HSE06 gives CdSnZn2Te4 (I-4) (+1.5% uniaxial strain along [001], other dimensions held) (remark: without LO-TO splitting) a highest zone-center phonon frequency of 162 cm⁻¹.
r2SCAN predicts that A7 Sb (shear strain of +1.12% between the [11̄00] and [0001] directions) has a mean distance to the nearest neighbour of 2.917 Å, a shortest distance from Sb to its first shell of neighbours of 2.917 Å and a longest distance from Sb to its first shell of neighbours of 2.923 Å.